We ran DFT-r2SCAN on a (113)-oriented tetragonal Ti2Ni4Pd5Zn surface (P4/mmm, #123) and found that its surface energy is 1.9 J/m2.